DFT results

crystal  case  method  remark  result
Ga dangling bond (backed by two As and one O) with added SH near the interface of Al2O3 on cation-terminated In0.5Ga0.5As(001)  site in In0.5Ga0.5As, distance to interface 2 = 0.3 Å, lower (001) face terminated by cations, next to Al2O3  DFT-r2SCAN  one site in one model; its depth differs with its charge; the site was built around H, so may be tight; a lower structure may be missing; the passivant also bonds to other atoms; not checked against measurements  E_bind (>0 = bound) relative to free SH•, charge -1 before and after 2.86 eV
a Si dangling bond (backed by two Si and one O) with added SH near the interface of La-doped HfO2/SiO2 on Si(001)  0.4 Å into the Si from interface 4, the lower (001) face of Si against SiO2  HISS  one site in one model; the site was built around H, so may be tight; a lower structure may be missing; its depth differs with its charge; not checked against measurements  E_bind (>0 = bound) relative to free SH•, charge 0 before and after 3.50 eV; SH dissociation energy to the free SH radical, Fermi level at the valence-band edge of silicon 3.12 eV; ΔEb (positive if bound) vs. free •SH, EF = (E_VBM + E_CBM)/2 of Si 3.50 eV; binding energy (positive if bound) relative to a free SH radical, Fermi level at the CBM of Si 3.50 eV
V_O+SH near the interface of amorphous HfO2 on amorphous In2O3  d_int = 0.6 Å (in a-In2O3, from interface #1)  DFT-r2SCAN  one site in one model; a lower state of another sort isn't counted; a lower structure may be missing; the passivant doesn't stay bonded at the defect; includes a wider rearrangement of the stack; its depth differs with its charge; not checked against measurements  BE w.r.t. free SH radical (EF at amorphous In2O3 VB maximum, positive = bound) 4.27 eV